Computed values

Formula; Space group; System; Functional; Remark; Result
ordered Hf0.5Zr0.5O2; No. 7; point defect W_{Hf}, net spin 1 μB at charge +1 and 2 μB at charge 0; hybrid DFT (HSE06); "the host also self-traps holes; such energies were too low in their lab check"; "vertical emission energy if radiative (hole capture at charge 0) 2.51 eV; vertical photoionization energy (hole release from charge +1) 4.39 eV"
amorphous MoO3 with 4.1 OH per nm² (a model of molybdenum's native oxide), carrying the product of Mo(CO)6 → Mo(CO)5* + CO; -; reaction Mo(CO)5* + H2 → Mo(CO)5(H2) (which leaves the surface), 1.46 nm² cell; optB88-vdW//r2SCAN+rVV10; "not checked against measurements; one patch of a glass that a learned potential made; the precursor's own reaction is doubtful"; reaction energy (from the separated reactants to the separated products) 1.00 eV